First-principles data

The neutral Hf vacancy (VHf) in a sheet of Hf2SnS6 (36-atom host supercell, chemical potentials taken from the elemental phases) was studied in r²SCAN+D3(BJ)-ATM (remark: doubtful: it includes the strain energy of another functional's geometry), where its formation enthalpy equals 7.70 eV.

Within r2SCAN meta-GGA, the (11-20) ScPdSi surface in P-6m2, no. 187 (6.3 Å thick) (remark: doubtful: the cells may differ in a second way, such as a distortion that only some of them made, so their differences needn't come from the stated change) is found to have a separation of the closest pair of atoms of 2.398 Å.

Ba4Zn2In in R-3m was studied in r²SCAN+SOC, where its average volume per atom equals 40.3 A^3/atom.

the (001) Mn3Si4 surface in I4/mmm, no. 139 (9.2 Å thick) was studied in HSEsol, where its net magnetization equals 0.22 μB/atom.

Within HSE06 hybrid DFT, Zr3Au in P4/mmm, no. 123 (remark: doubtful: it includes the strain energy of another functional's geometry) is found to have a formation energy from the elements of -0.30 eV per atom.

Within r2SCAN meta-GGA, the neutral vanadium vacancy (Vac_V) in ScVF6 in Fm-3m, no. 225 (supercell of 32 atoms) is found to have a total magnetic moment per cell of 3.001 Bohr magnetons and a maximum local spin moment of 0.921 Bohr magnetons.

Within HSE06 hybrid DFT, the (0001) facet of yttrium(III) fluoride (YF3) in P-3c1, no. 165 (6.9 Å thick) is found to have an ionization potential (IP) of 10.32 eV.

Neutral interstitial H (H_i) in RbLiTe in P4/nmm, no. 129 (supercell of 48 atoms) was studied in MN15-L (remark: doubtful: differences from other cells or methods may come from unequal k-meshes, smearings or other settings), where its maximum local spin moment equals 0.262 Bohr magnetons.